Calculated properties

* the aqueous cleavage of the Si-Si bond of SiH(OH)-SiH2 in the ring SiH(OH)(SiH2)5 (a cluster model of amorphous silicon) by HF2⁻, 3 further explicit waters, etchant at 1 mol/L, associative path: ωB97M-V/SMD//B3LYP-D4 (remark: this method missed its lab check) Eel(product complex) − Eel(separated reactants) -160.8 kJ mol⁻¹
* H3PO4-promoted aqueous hydrolysis of the Si-H bond of the native-oxide-on-silicon model cluster Si(OSiH3)(SiH3)2-H, microsolvated by 3 extra waters, 1 mol/L etchant, associative route: ωB97M-V/SMD//B3LYP-D4 (remark: this method missed its lab check) Eel(product complex) − Eel(separated reactants) -81.8 kJ mol⁻¹
* neutral Si–Ge bond hydrolysis in Si(GeH3)(OH)2–GeH3 (SiGe cluster model) in water, neat H₂O, associative path, 4 added explicit H₂O: ωB97M-V/SMD//B3LYP-D4 (remark: this method missed its lab check) Eel(product complex) − Eel(separated reactants) -132.0 kJ mol⁻¹
* H3PO4 attack on cluster-modeled low-k organosilicate (Si(CH3)F2-OSiH3) in water with Si-O bond rupture, microsolvated by 3 extra waters, 1 mol/L etchant, associative route: ωB97M-V/SMD//B3LYP-D4 (remark: this method missed its lab check) Eel(product complex) − Eel(separated reactants) -24.7 kJ mol⁻¹